Crystal, Space group, System, Functional, Formation energy [eV/atom]
O4ReRu, P21, -, r2SCAN meta-GGA, -1.43
RhTaZn, P4/mmm, -, r2SCAN meta-GGA, -0.39
AlB2Fe2, Pbam, -, r2SCAN meta-GGA, -0.32
Cu2O6Se, P42/mcm, -, r2SCAN+rVV10, -0.45
GeSc2Y, Cmcm, -, r2SCAN meta-GGA, -0.60
CoAl2Si, P-3c1, -, r2SCAN meta-GGA, -0.28
Sc2W4C3, C2/m, no spin, r2SCAN meta-GGA, -0.39
GaO6SbTi, P21/c, -, r2SCAN+rVV10, -2.37